First-principles data

the reaction OH* → H* + O* on Si-terminated tetragonal MoSi2(112) precovered with 7.3 O per nm² (A = 1.24 nm²) was studied in rev-vdW-DF2 (remark: this method missed its lab check on clean surfaces' barriers; the surface itself rearranges; the layer rearranges into a lower form than its reference; the layer has a lower arrangement that the search missed; counts from the reactant's rearranged layer; may include a further rebuilding of the surface), where its E$_{TS}$ − E$_{IS}$, with the adsorbed reactant as initial state equals 0.44 eV and its E$_a$,rev (from separately adsorbed products) equals 1.57 eV. Within RPBE//rev-vdW-DF2, *AlI → *Al + *I on the mixed Al/Ni-terminated NiAl(110) surface is found to have an E$_{TS}$ − E$_{IS}$, with the adsorbed reactant as initial state of 0.96 eV and a transition-state energy referenced to the vapor-phase reactant of -1.09 eV. Within optB88-vdW//rev-vdW-DF2, the reaction RhO(MeCp)* → Rh(MeCp)* + O* on Rh(211) (remark: the same calculation in rev-vdW-DF2 missed its lab check) is found to have an E$_{TS}$ − E$_{IS}$, with the adsorbed reactant as initial state of 0.09 eV. the elementary step BH$_3$(ad) → BH$_2$(ad) + H(ad) on acac-modified Ru(0001) (ligand density 2.5 nm⁻²) (1.59 nm² cell, acac: acetylacetonate) was studied in RPBE//rev-vdW-DF2, where its E$_{TS}$ − E$_{IS}$, with the adsorbed reactant as initial state equals 0.02 eV and its E$_a$,rev (from separately adsorbed products) equals 0.11 eV. Within RPBE//rev-vdW-DF2, the reaction Ir(cod)* → Ir* + cod* on Ir(211) (cod: 1,5-cyclooctadiene) (remark: only an estimate, as no saddle converged) is found to have an E$_{TS}$ − E$_{IS}$, with the adsorbed reactant as initial state of 1.30 eV. cleavage of hydrogen from surface-bound CH$_3$C(CH$_3$)NCH, with CH$_3$C(CH$_2$)NCH and H both staying adsorbed, on CoSi$_2$(111) terminated by silicon was studied in rev-vdW-DF2 (remark: this method missed its lab check), where its E$_{TS}$ − E$_{IS}$, with the adsorbed reactant as initial state equals 0.99 eV. the H-transfer step from adsorbed N(CH$_3$)$_2$ to the Mo(110) surface, N(CH$_3$)$_2$* → CH$_3$NCH$_2$* + H* was studied in optB88-vdW//rev-vdW-DF2 (remark: the same calculation in rev-vdW-DF2 missed its lab check), where its E$_{TS}$ − E$_{IS}$, with the adsorbed reactant as initial state equals 0.78 eV. Within r2SCAN+rVV10//rev-vdW-DF2, the step c-[CH(SiH)CHCHCHCH](ad) → c-[CH(Si)CHCHCHCH](ad) + H(ad) on the Si-terminated (011) facet of PtSi (b < a < c) (remark: the same calculation in rev-vdW-DF2 missed its lab check) is found to have an E$_{TS}$ − E$_{IS}$, with the adsorbed reactant as initial state of 0.57 eV. the reaction Ta(NH2)Cp(CO)* → TaCp(CO)* + NH2* on N-terminated ε-TaN(10-11) was studied in r2SCAN+rVV10//rev-vdW-DF2 (remark: the same calculation in rev-vdW-DF2 missed its lab check), where its E$_{TS}$ − E$_{IS}$, with the adsorbed reactant as initial state equals 0.83 eV. Within RPBE//rev-vdW-DF2, *CH$_3$C(CH$_3$)NH → *CH$_3$C(CH$_3$)N + *H on the Co/Si-terminated CoSi(100) facet is found to have an E$_{TS}$ − E$_{IS}$, with the adsorbed reactant as initial state of 1.01 eV and a transition-state energy referenced to the vapor-phase reactant of 0.38 eV. Within RPBE//rev-vdW-DF2, Ir(CH$_2$CHCH$_2$)$_2$(CH$_2$CHCH)* → Ir(CH$_2$CHCH$_2$)$_2$* + CH$_2$CHCH* on Si-terminated IrSi(011) (lattice parameters b < a < c) is found to have an E$_{TS}$ − E$_{IS}$, with the adsorbed reactant as initial state of 1.08 eV. SiClI$_3$(ads) → SiClI$_2$(ads) + I(ads) on Si-terminated RhSi(011) (MnP type, axes b < a < c) was studied in r2SCAN+rVV10//rev-vdW-DF2 (remark: the same calculation in rev-vdW-DF2 missed its lab check; a reactant or product has no intact minimum; further bonds break past the saddle), where its E$_{TS}$ − E$_{IS}$, with the adsorbed reactant as initial state equals 0.05 eV and its transition-state energy referenced to the vapor-phase reactant equals -0.91 eV. cleavage of hydrogen from surface-bound SiH$_2$Cl$_2$, with SiHCl$_2$ and H both staying adsorbed, on TaSi$_2$(10$\bar{1}$2) terminated by silicon was studied in optB88-vdW//rev-vdW-DF2 (remark: the same calculation in rev-vdW-DF2 missed its lab check), where its E$_{TS}$ − E$_{IS}$, with the adsorbed reactant as initial state equals 0.05 eV and its transition-state energy referenced to the vapor-phase reactant equals -0.68 eV. Within RPBE//rev-vdW-DF2, the reaction SiH2CH3* → SiHCH3* + H* on Si-terminated Mo3Si(110) (remark: the top lies below the separated reactants or products) is found to have an E$_{TS}$ − E$_{IS}$, with the adsorbed reactant as initial state of 0.09 eV. Within rev-vdW-DF2, the reaction Mo(N(CH3)2)(NH3)* → Mo(N(CH3)2)(NH2)* + H* on Mo/N-terminated β-Mo2N(001) (remark: this method missed its lab check) is found to have an E$_{TS}$ − E$_{IS}$, with the adsorbed reactant as initial state of 0.62 eV. the reaction CCHCCHC* → CCHC* + CHC* on Ni(111) was studied in optB88-vdW//rev-vdW-DF2 (remark: the same calculation in rev-vdW-DF2 missed its lab check), where its E$_{TS}$ − E$_{IS}$, with the adsorbed reactant as initial state equals 1.48 eV. Within r2SCAN+rVV10//rev-vdW-DF2, the reaction chain-C6* → CCCC* + C2* on Si-terminated C54-TiSi2(111) (chain-C6: a chain of bare carbon atoms) (remark: the same calculation in rev-vdW-DF2 missed its lab check; the surface itself rearranges) is found to have an E$_{TS}$ − E$_{IS}$, with the adsorbed reactant as initial state of 1.02 eV. Within r2SCAN+rVV10//rev-vdW-DF2, cleavage of chlorine from surface-bound Al(C$_2$H$_5$)$_3$Cl, with Al(C$_2$H$_5$)$_3$ and Cl both staying adsorbed, on Al$_3$Ta(110) terminated by aluminum (remark: the same calculation in rev-vdW-DF2 missed its lab check; the barrier may be too low, as DFT didn't follow the whole path) is found to have an E$_{TS}$ − E$_{IS}$, with the adsorbed reactant as initial state of 0.57 eV. the reaction Al(Me-amd)(C2H5)* → Al(Me-amd)* + C2H5* on Al-terminated θ-CuAl2(001) (Me-amd: N,N'-dimethylacetamidinate) was studied in rev-vdW-DF2 (remark: this method missed its lab check), where its E$_{TS}$ − E$_{IS}$, with the adsorbed reactant as initial state equals 0.73 eV. Within optB88-vdW//rev-vdW-DF2, IrH(PF$_3$)$_2$(a) → IrH(PF$_3$)(a) + PF$_3$(a), IrAl(110), Al/Ir termination (remark: the same calculation in rev-vdW-DF2 missed its lab check; only an estimate, as no saddle converged) is found to have an E$_{TS}$ − E$_{IS}$, with the adsorbed reactant as initial state of 0.93 eV. the reaction Zr(CH3)* → Zr(CH2)* + H* on Si-terminated ZrSi2(021) (axes c < a < b) was studied in r2SCAN+rVV10//rev-vdW-DF2 (remark: the same calculation in rev-vdW-DF2 missed its lab check; the barrier may be too low, as DFT didn't follow the whole path), where its E$_{TS}$ − E$_{IS}$, with the adsorbed reactant as initial state equals 1.11 eV. cyclo[CH$_2$CH$_2$CH$_2$CHCH]* → cyclo[CH$_2$CH$_2$CHCHCH]* + H* on the Si-terminated (110) surface of Mo$_5$Si$_3$ was studied in r2SCAN+rVV10//rev-vdW-DF2 (remark: the same calculation in rev-vdW-DF2 missed its lab check), where its E$_{TS}$ − E$_{IS}$, with the adsorbed reactant as initial state equals 0.95 eV and its transition-state energy referenced to the vapor-phase reactant equals -0.75 eV. W(C$_2$H$_5$)F$_2$* → WF$_2$* + C$_2$H$_5$* on W(110) was studied in optB88-vdW//rev-vdW-DF2 (remark: the same calculation in rev-vdW-DF2 missed its lab check), where its E$_{TS}$ − E$_{IS}$, with the adsorbed reactant as initial state equals 0.54 eV. Within r2SCAN+rVV10//rev-vdW-DF2, cleavage of chlorine from surface-bound TiCl$_2$, with TiCl and Cl both staying adsorbed, on Al$_3$Ti(110) terminated by aluminum (remark: the same calculation in rev-vdW-DF2 missed its lab check) is found to have an E$_{TS}$ − E$_{IS}$, with the adsorbed reactant as initial state of 0.79 eV.